Crystal  System  Method  Remark  Result
non-crystalline InGaZnO4  O atom (neighbours Zn at 1.87 Å (which has 4 O), Zn at 1.97 Å (5 O), In at 2.04 Å (6 O)), defect-free, quenched sample 7, 1 eV broadening, energy scale calibrated to ZnO's measured peak  r2SCAN with half a core hole  not checked against measurements; a learned potential made the glass  O K-edge absorption cross section at the 1st of 4 peaks 0.73 Mb; O K-edge absorption cross section at the 2nd of 4 peaks 0.94 Mb; photoabsorption cross-section σ at the 3rd of 4 O K-edge peaks 1.05 Mb; O K-edge NEXAFS peak height (absolute cross section, 4th of 4 peaks) 0.55 Mb
amorphous SiO2 with 4.1 OH per 100 Å² of surface  reaction O-H* + Hf(NEtMe)4 → O-Hf(NEtMe)3* + HNEtMe (Hf(NEtMe)4 = tetrakis(ethylmethylamido)hafnium) at a full inhibitor layer of butylphosphonic acid (bound by BuPO3H2 + OH* → PC4H10O3* + H2O; 3.4 per nm²), less one molecule per cell,, 1.45 nm² cell, gas at 10 Pa  transition-state theory on rev-vdW-DF2//r2SCAN+rVV10  not checked against measurements; an unconfirmed saddle; one patch of a glass that a learned potential made; the slab has a lower form; with estimated vibrations  lg(k/s⁻¹) for the reaction starting from the adsorbed state, 250 °C 4.0
m-HfO2(-111)-supported Au_3 cluster (bare support)  lowest form found, unreacted with the surface  PBEsol  the same calculation in r2SCAN+rVV10 missed its lab check  energy released per atom when isolated adatoms aggregate into the cluster (positive if exothermic) 1.04 eV; dissociation energy for loss of one atom as an isolated adatom 0.80 eV; excess energy per atom relative to the bulk metal 1.45 eV; per-atom atomization energy of the supported cluster, to free atoms and the bare surface 2.28 eV
single Ru adatom on a pseudomorphic Ir monolayer on Ru(0001)  -  PBEsol  not checked against measurements; functionals disagree on its spin; the added element's arrangement is assumed  lowest-barrier direction's hop activation energy 0.373 eV
β-Si3N4 (0001) with surface densities of 6.0 nm⁻² for NH2 and 6.0 nm⁻² for NH  F atom (bonded to Hf; accepting an H bond from N; one of 2 alike) of intact adsorbed HfF4, coverage 0.67 per nm²  HSE06 ΔSCF on r2SCAN+rVV10 geometries  its lab check passed, but had no case like this  F 1s XPS peak position on a binding-energy scale zeroed at the adsorbate-free surface's vacuum level and calibrated with one measured line 688.73 eV
atomic S on the mono-H Si(100) 2×1 dimer surface  coverage 0.85 per nm²  RPBE-D3//r2SCAN+rVV10  not checked against measurements; a bond of the surface opens  E_ads (negative for stable adsorption) -4.31 eV
the gas-phase dissociative ionization e⁻ + Nb(OEt)2 → Nb(OEt)⁺ + OEt + 2 e⁻  -  r2SCAN-D4//ωB97X-D3(BJ)  not checked against measurements; a structure keeps a stray imaginary mode  reaction threshold energy from thermochemistry at 0 K 11.00 eV
dissociation of adsorbed NHN into adsorbed N2 and H on Mo(111)  -  harmonic transition-state theory on r2SCAN+rVV10//rev-vdW-DF2  the same calculation in rev-vdW-DF2 missed its lab check on barriers  log10(k1/s⁻¹), forward step, T = 200 °C 5.7; log10(k1/s⁻¹), forward step, T = 300 °C 7.0; log10(k1/s⁻¹), forward step, T = 400 °C 8.0; log10 of the reverse rate coefficient in s⁻¹ per surface site at 300 °C, for unit coverages of the reacting species -0.3
clean CoSi2(111) surface with Si–Co–Si trilayer termination  surface Si atom (bonded to H, 3 Co and 3 Si; 0.1 Å below the adsorbate-free surface's top heavy atom) beside reacted SiH3(NEt2) (split into C4H12NSi (on Co and Si) and H (on Co and Si)), coverage 0.91 per nm²  RPBE ΔSCF on r2SCAN+rVV10 geometries  its lab check passed, but had no case like this; other products may be lower  Si 2p3/2 core-level binding energy relative to EF (calibrated against one experimental peak) 99.26 eV; Si 2p3/2 CLS relative to the substrate component -0.24 eV
polar Pca2_1 Hf0.5Zr0.5O2(001) slab between two RhAl(110) electrodes held at the same potential  8 cation planes thick, ordered alloy, CsCl-type RhAl strained to fit the film, abrupt single-domain model, polarization counted from cubic fluorite  r2SCAN+rVV10  not checked against measurements  out-of-plane electric field E_film (negative if opposed to the polarization P) 2.4 MV/cm
bare TiN(100)  reaction [C4H9S]* + Ru(tmm)(CO)3 → [C4H9S]Ru(tmm)(CO)2* + CO (Ru(tmm)(CO)3 = tricarbonyl(trimethylenemethane)ruthenium) at a full inhibitor layer of butanethiol (bound by BuSH → C4H9S* + ½ H2; 5.6 per nm²), less one molecule per cell,, 1.78 nm² cell, gas at 10 Pa  transition-state theory on optB88-vdW//r2SCAN+rVV10  not checked against measurements; from a constrained structure, not a true saddle; the final products' energy is unknown; the reference layer relaxed to a lower form; with estimated vibrations  log₁₀ of the net reaction rate per surface site (s⁻¹) at 150 °C, side reactions ignored -34.4; log₁₀ of the net reaction rate per surface site (s⁻¹) at 250 °C, side reactions ignored -28.3; log₁₀ of the net reaction rate per surface site (s⁻¹) at 350 °C, side reactions ignored -24.1
wurtzite AlN co-doped with Mg (33.3% of cation sites) and Ta (16.7% of cation sites)  stress-free, one quasi-random Al24Mg16Ta8N48 cell, uniform polarization reversal through the layered hexagonal structure  r2SCAN  the same calculation in r2SCAN+rVV10 missed its lab check; real films switch at far lower fields  intrinsic coercive field for forward switching, from the steepest slope of the energy path 5.7 MV/cm; intrinsic coercive field for backward switching, from the steepest slope of the energy path 7.2 MV/cm